Crystal; Symmetry; Method; Result
Sc4RuAu3; P4/mmm; r2SCAN; "reflectance at 450 nm 35 %; reflectance at 550 nm 43 %; reflectance at 633 nm 44 %; reflectance at 650 nm 45 %"
Ti2MnCoRh2Ga2; P-4m2; r2SCAN; "titanium site moment -0.16 Bohr magnetons; manganese site moment 3.48 Bohr magnetons; cobalt site moment -1.60 Bohr magnetons"